Computed values

r2SCAN run on amorphous In-Ga oxide (In:Ga = 1:5), O atom (bonded to 3 Ga; 2.89 Å from the defect) at an O vacancy holding one H (charge +1; as H on metal; the missing O was bonded to 3 Ga; nearest metals Ga at 1.7 Å, Ga at 2.1 Å, Ga at 2.2 Å, Ga at 3.4 Å and Ga at 3.6 Å) (remark: such values missed their lab check; a learned potential made the glass; the structure isn't a minimum in HSE06) finished: electric quadrupole coupling constant C_Q of the O-17 nucleus = 6.11 MHz, η (EFG) = 0.27
TASK run on Si_Hf defect near the interface between amorphous HfO2 and the amorphous InGa3Zn2O8 beneath it, 6-coordinated site (all O) in amorphous HfO2, 0.8 Å away from interface 2 (remark: one site in one model; shallow levels aren't counted) finished: stable charge q between the valence and conduction band edges of a-InGa3Zn2O8 = 0.00 e